[PBEsol] Σ3 (110) twist grain boundary in fluorite CoSi2 (remark: not checked against measurements; may include another fault beside the boundary; a lower structure may exist): EGB = 0.671 J/m^2
[RPBE] the Σ83 (992)[1-10] symmetric tilt grain boundary in bcc Ta (remark: the same calculation in r2SCAN missed its lab check; may depend on the cell's size): EGB = 1.149 J/m^2
[PBEsol] Σ27 (552)[1-10] symmetric tilt grain boundary in fcc Ir (remark: the same calculation in r2SCAN missed its lab check): EGB = 1.640 J/m^2
[r2SCAN] Σ33 (714)[11-2] symmetric tilt grain boundary in bcc W (remark: this method missed its lab check): EGB = 2.904 J/m^2, excess volume per area, ΔV/A = 0.37 angstrom
[RPBE] Σ3 (110) twist grain boundary in CsCl-type NiAl (remark: not checked against measurements): EGB = 0.446 J/m^2
[r2SCAN] asymmetric (-4 7 -1)/(1 -6 13) grain boundary with a misorientation of 67° in C11b WSi2 (remark: not checked against measurements): EGB = 2.26 J/m^2
[RPBE] asymmetric 45.0° grain boundary (4 -4 1)/(-1 -14 10) (Σ99) in bcc Mo (remark: not checked against measurements): EGB = 1.99 J/m^2
[RPBE] (133) twin boundary of TiSi2 in its C54 structure, with a the shortest axis and c the longest (remark: not checked against measurements): EGB = 0.552 J/m^2
[PBEsol] Σ9 (221)[1-10] symmetric tilt grain boundary in fluorite NiSi2 (remark: not checked against measurements): EGB = 0.774 J/m^2
[PBEsol] Σ27 (115)[1-10] symmetric tilt grain boundary in rock-salt TiC (remark: not checked against measurements): EGB = 1.884 J/m^2
[PBEsol] Σ73 (830)[001] symmetric tilt grain boundary in fcc Al (remark: the same calculation in r2SCAN missed its lab check): EGB = 0.583 J/m^2
[r2SCAN] the asymmetric 50.1° grain boundary (2 -3 0)/(-2 8 -7) (Σ39) in CsCl-type RuAl (remark: not checked against measurements): EGB = 1.76 J/m^2
[r2SCAN] asymmetric 26.5° grain boundary (7 -12 4)/(-13 -6 2) (Σ19) in fcc Rh (remark: not checked against measurements): EGB = 1.74 J/m^2
[r2SCAN] (22-43)[1-100] symmetric tilt GB in hcp Os (remark: this method missed its lab check): EGB = 2.683 J/m^2, excess volume per area, ΔV/A = 0.33 angstrom
[PBEsol] the Σ31 (7-32)[11-2] symmetric tilt grain boundary in fcc Cu (remark: the same calculation in r2SCAN missed its lab check; a lower structure may exist; may depend on the cell's size): EGB = 0.824 J/m^2
[r2SCAN] (21-33) twin boundary of HCP Ru (remark: this method missed its lab check): EGB = 1.919 J/m^2, excess volume per area, ΔV/A = 0.26 angstrom
[PBEsol] the Σ3 (55-7)/(-1-13)[1-10] asymmetric tilt grain boundary in fcc Au (remark: the same calculation in r2SCAN missed its lab check; a lower structure may exist; may depend on the cell's size): EGB = 0.379 J/m^2
[r2SCAN] (21-32) boundary between twin-related grains of WC-type MoP (remark: not checked against measurements): EGB = 1.968 J/m^2, excess volume per area, ΔV/A = 0.24 angstrom
[r2SCAN] asymmetric 52.2° grain boundary (3 -4 0)/(2 -11 10) (Σ75) in L12 Al3Sc (remark: not checked against measurements): EGB = 1.17 J/m^2
[RPBE] the (10-11)[1-210] symmetric tilt grain boundary in hcp Ti (remark: the same calculation in r2SCAN missed its lab check; sensitive to the k-points): EGB = 0.132 J/m^2
[RPBE] Σ31 (651)[-111] symmetric tilt grain boundary in CsCl-type RhAl (remark: not checked against measurements): EGB = 1.182 J/m^2
[r2SCAN] (32-51) twin interface in Hf (hcp) (remark: this method missed its lab check): EGB = 0.894 J/m^2, GB excess volume per unit area = 0.13 angstrom
[HSE06] Σ = 3 (331)/(5 5 11) asymmetrical tilt boundary about [1-10] in silicon with the diamond cubic structure (remark: not checked against measurements): EGB = 0.451 J/m^2
[PBEsol] the (40-41) twin boundary in WC-type WC (remark: not checked against measurements; a lower structure may exist): EGB = 3.291 J/m^2